{"formula": "La₂Au₁₂Ga₇", "sg": "P6̄, no. 174", "case": "neutral vacant gallium site", "xc": "r2SCAN meta-GGA", "change of the net moment by a vacancy [μB]": 0.00}
{"formula": "Mg6Cu2In", "sg": "Immm", "xc": "DFT-LDA", "volume [Å³/atom]": 18.8}
{"formula": "Ti2AuAl", "sg": "P4/mmm", "xc": "r2SCAN meta-GGA", "density [g/cm³]": 8.13, "energy above competing phases [meV/atom]": -24, "cohesive energy [eV/atom]": 4.61, "states at Fermi level [per eV per atom]": 0.52}
{"formula": "Rb2SeCl4", "sg": "P4/mmm", "xc": "r2SCAN meta-GGA", "theoretical least direct gap [eV]": 2.11}